Calculations on a Ga atom (bonded to 4 O at 1.84 to 1.92 Å) in amorphous Ga-Zn-O with Ga:Zn = 1:1 (defect-free, quenched sample 4) with r2SCAN (remark: such values missed their lab check; a learned potential made the glass) yield a ⁷¹Ga quadrupole coupling constant (C_Q) of 15.0 MHz and a quadrupole asymmetry parameter η of 0.74.

Calculations on the gallium-niobium pair (Ga_Zr–Nb_Zr) in monoclinic zirconia (charge +1, spin 1/2, about C1 symmetry, nucleus: Zr with 7 O at 2.04 to 2.31 Å, 2.31 Å from the atom with the most spin) with DD-PBE0 on HSE06 geometries (remark: a lower, rearranged state exists) yield a quadrupolar coupling constant of ⁹¹Zr of -30.4 MHz and a local spin population from Voronoi analysis of -0.010 electrons.

With PBEsol ΔSCF on r²SCAN+rVV10 geometries, we obtain for an N atom (in C2H6N; bonded to 2 C, and to Ir of the surface) of reacted ZrCp(NMe2)3 (split into C9H17N2Zr (on Ir) and C2H6N (on Ir)) on pristine Ir(111) (coverage 0.98 per nm²) (remark: not checked against measurements; other products may be lower) a core-level N 1s binding-energy shift (relative to N bonded to 2 C and Zr in gaseous ZrCp(NMe2)3, a mean over 3 such atoms, after adding the adsorbate-free surface's work function) of 0.44 eV.

With RPBE on rescaled rev-vdW-DF2 geometries, we obtain for inward diffusive transport of nitrogen at the stepped (211)-oriented Rh surface (the most weakly bound atom of an adsorbed layer of 5.6 N atoms/nm² (4 per cell), with the others left on the surface, from its most stable site on the surface to that up to 2.15 Å deep) (remark: not checked against measurements; metastable, as a structure with two adatoms bonded lies lower) an overall ΔE‡ (no ZPE correction) of 0.93 eV.